DFT results

1. an isolated pair of neutral Be and O atoms, lowest electronic state found, head-on collision, by centre-of-mass energy: scalar-relativistic CCSD(T) (remark: not checked against measurements) apsis of the collision at 1000 eV 0.1801 Å
2. the gas-phase reaction WF5(NH2) → WF5 + NH2: a collision-limit estimate on PBE0-D3(BJ) (remark: not checked against measurements) maximum possible log10 k∞ at 200 °C, k∞ in s⁻¹ -16.6, maximum possible log10 k∞ at 300 °C, k∞ in s⁻¹ -10.4, maximum possible log10 k∞ at 400 °C, k∞ in s⁻¹ -6.0
3. amorphous In-Ga-Zn oxide (In:Ga:Zn = 10:1:1), O atom (neighbours In at 2.11 Å (which has 4 O), In at 2.14 Å (6 O), In at 2.20 Å (5 O), In at 2.21 Å (6 O); 2.64 Å from the defect) at an O vacancy (charge +1; the missing O was bonded to 4 In; nearest metals In at 2.2 Å, In at 2.2 Å, In at 2.3 Å, In at 2.3 Å and In at 3.4 Å): DFT (r2SCAN) (remark: a learned potential made the glass; it may ionize in a larger cell; this form is never the stable one in HSE06) atomic s spin population ρs in the PAW sphere 0.007 electrons, p contribution to the atom's net spin in its projector augmented-wave (PAW) sphere 0.038 electrons
4. osmium (P63/mmc, No. 194), freestanding 3.09 nm thick membrane with (10-10) surface orientation, made, 26 atomic layers thick, outermost Os layer on each side 0.79 Å from the subsurface layer before relaxation: PBEsol on rescaled r2SCAN geometries (remark: functionals differ widely on its moments) max. site magnetic moment 0.00 Bohr magnetons
5. amorphous Si3N4 with 4.3 NH2 and 4.3 NH per nm², carrying the product of N-H* + Mo(NMe2)4 → N-Mo(NMe2)3* + HNMe2, H2 adsorbed, lateral cell area: 1.16 nm²: r2SCAN+rVV10 (remark: one patch of a glass that a learned potential made; the reference surface relaxed to a lower form; the slab has a lower form) adsorption-induced dipole moment per cell, positive if its positive end points away from the surface 0.07 e Å, ΔZPE for adsorption 0.19 eV, harmonic adsorption entropy at 250 °C and 1 bar -132 J/(mol K)
6. SiH2(NEt2)2 adsorbed on bare Cu(111), adsorbed as the whole molecule, 0.67 per square nanometre: vdW-DF2 (remark: the same calculation in r2SCAN+rVV10 missed its lab check) Ead (negative values indicate attraction to the surface) -0.66 eV
7. a-In–Ga–Zn–O with cation ratio In:Ga:Zn = 1:4:1, O atom (neighbours Ga at 1.82 Å (which has 4 O), Ga at 1.93 Å (3 O), In at 2.18 Å (5 O); 3.2 Å from the defect) at an O vacancy (charge +1; the missing O was bonded to 1 In and 3 Ga; nearest metals Ga at 1.8 Å, Ga at 2.1 Å, Ga at 2.5 Å, In at 2.5 Å and Ga at 3.2 Å): HSE06 on r2SCAN geometries (remark: not checked against measurements; a learned potential made the glass; this form is never the stable one in HSE06) ¹⁷O isotropic hfcc -59.5 MHz, ¹⁷O hyperfine principal value (smallest in magnitude) -46.3 MHz, ¹⁷O hyperfine principal value (intermediate in magnitude) -47.2 MHz, largest-magnitude principal value of the ¹⁷O hyperfine tensor -85.0 MHz
8. titanium disilicide (Fddd, No. 70), vacancies created by randomly removing Si atoms, 6.2 defects per 100 lattice sites, i.e. 9% of the Si sublattice: DFT (PBEsol) typical dNN(Ti–Ti) 3.12 Å, typical shortest Ti–Si distance for each Ti atom 2.53 Å, typical dNN(Si–Si) 2.50 Å
9. an extra In atom in amorphous SiO2 with one OH group to six Si, Fermi level at mid-gap: r2SCAN+rVV10 on r2SCAN geometries (remark: not checked against measurements; the glass is a bond-switching model) equilibrium charge state 1 e
10. clean ruthenium (0001) surface, reaction RuO4 → RuO3* + O* at a full inhibitor layer of benzenethiol (bound by PhSH → C6H5* + S* + ½ H2; 1.9 per nm²), lateral cell area: 1.57 nm²: rev-vdW-DF2//r2SCAN+rVV10 (remark: not checked against measurements) ΔE‡ relative to the separated reactants -2.45 eV, transition-state energy difference between the inhibited and uninhibited surfaces (inhibited − uninhibited, each at its best site) 2.09 eV
11. gas-phase dissociation Ta(NtBu)(NEt2)3⁺ → Ta(NtBu)(NEt2)2 + NEt2⁺ (rearranged): ωB97M-V//ωB97X-D3(BJ) (remark: not checked against measurements) reaction energy for dissociation at 0 K 2.18 eV
12. hafnium diantimonide (P4/nmm, No. 129), geometry optimized at the r²SCAN level: LAK + Boltzmann transport with a constant relaxation time (remark: the same calculation in r2SCAN missed its lab check on Hall coefficients for a constant mean free path; may not be converged; so anisotropic that a polycrystal's value can lie far from the mean) 295 K ordinary Hall coeff. (low field, B along a, − for electrons, + for holes) 0.324 ×10⁻¹⁰ m³/C, initial slope dρ_H/dB of the ordinary Hall resistivity at 295 K for B ∥ c (negative if electron-like) 0.480 ×10⁻¹⁰ m³/C, orientation-averaged normal Hall coefficient at 295 K (low field, negative for n-type conduction) 0.376 ×10⁻¹⁰ m³/C